According to r²SCAN+rVV10, AuSbTe (C2/c) (at 300 K) has a median mean free path (MFP) of heat-conducting phonons of 37 nm, a median v_g of heat-carrying phonons of 1.4 km/s and a median τ_ph (heat carriers) of 26 ps.
At the DFT (r2SCAN) level, Ag2CdSiSeS3 (Cm) (at 300 K) shows a median mean free path (MFP) of heat-conducting phonons of 14 nm, a median v_g of heat-carrying phonons of 1.5 km/s and a median τ_ph (heat carriers) of 8.3 ps.
At the r²SCAN+rVV10 level, defect chalcopyrite HgIn2Te4 (I-4) (at 300 K) shows a median mean free path (MFP) of heat-conducting phonons of 54 nm, a median v_g of heat-carrying phonons of 1.3 km/s and a median τ_ph (heat carriers) of 34 ps.
At the DFT (r2SCAN) level, NbO2 (P-1) (at 600 K) shows a median mean free path (MFP) of heat-conducting phonons of 13 nm, a median v_g of heat-carrying phonons of 3.3 km/s and a median τ_ph (heat carriers) of 3.4 ps.
At the r²SCAN+rVV10 level, Cd2As3I (C2/c) (at 600 K) shows a median mean free path (MFP) of heat-conducting phonons of 24 nm, a median v_g of heat-carrying phonons of 1.7 km/s and a median τ_ph (heat carriers) of 13 ps.
According to r²SCAN+U, CaMg6VO8 (P4/mmm) (at 600 K) has a median mean free path (MFP) of heat-conducting phonons of 41 nm, a median v_g of heat-carrying phonons of 5.3 km/s and a median τ_ph (heat carriers) of 7.9 ps.
According to DFT (r2SCAN), K2Cu2ThS4 (C2/m) (at 300 K) has a median mean free path (MFP) of heat-conducting phonons of 17 nm, a median v_g of heat-carrying phonons of 2.2 km/s and a median τ_ph (heat carriers) of 7.5 ps.
According to DFT (r2SCAN), Ca3V2O3S4 (P63) (at 600 K) has a median mean free path (MFP) of heat-conducting phonons of 5.4 nm, a median v_g of heat-carrying phonons of 2.3 km/s and a median τ_ph (heat carriers) of 2.3 ps.
At the r²SCAN+rVV10 level, ErSCl (Pmmn) (at 600 K) shows a median mean free path (MFP) of heat-conducting phonons of 15 nm, a median v_g of heat-carrying phonons of 2.1 km/s and a median τ_ph (heat carriers) of 7.3 ps.
According to DFT (r2SCAN), Mg2Si2AsP3 (C2) (at 300 K) has a median mean free path (MFP) of heat-conducting phonons of 190 nm, a median v_g of heat-carrying phonons of 3.6 km/s and a median τ_ph (heat carriers) of 47 ps.
At the r²SCAN+rVV10 level, ScAlSe3 (Pnma) (at 300 K) shows a median mean free path (MFP) of heat-conducting phonons of 71 nm, a median v_g of heat-carrying phonons of 2.0 km/s and a median τ_ph (heat carriers) of 34 ps.
According to DFT (r2SCAN), BaNd2PtO5 (P4/mbm) (at 600 K) has a median mean free path (MFP) of heat-conducting phonons of 3.6 nm, a median v_g of heat-carrying phonons of 2.3 km/s and a median τ_ph (heat carriers) of 1.9 ps.